We ran r2SCAN meta-GGA on an O atom (bonded to 1 In and 3 Zn; 2.89 Å from the defect) at interstitial H (charge -1; as a hydroxyl; nearest metals Ga at 2.4 Å, In at 2.5 Å, Zn at 2.6 Å, In at 2.7 Å and Zn at 2.7 Å) in a-InGaZnO4 (cooling rate 270 K/ps) (remark: not checked against measurements; a learned potential made the glass; it may ionize in a larger cell; metals trap two of the electrons, and in HSE06 such forms are almost never as stable as charge +1; includes a lasting rearrangement of the glass; without the cell's charged background, about 0.2 eV higher per unit of positive charge; with the core hole its sign may differ) and found that its initial-state O 1s binding-energy shift (relative to its element's mean in the defect-free film) is -0.08 eV and its initial-state O 1s binding-energy shift (relative to the same atom without the defect) is 0.41 eV.
When the (O_i–O_i) defect complex in quartz (SiO2) in P3221 (charge 0, spin 1, about C1 symmetry, nucleus: O with 2 Si at 1.62 Å, 2.78 Å from the atom with the most spin) is calculated with HSE06 hybrid DFT, the principal ¹⁷O hyperfine value (smallest in size) is -0.89 MHz, the principal ¹⁷O hyperfine value (middle in size) is -1.01 MHz, the principal ¹⁷O hyperfine value (largest in size) is -2.89 MHz and the core-polarization part of the isotropic ¹⁷O hyperfine coupling is 0.25 MHz.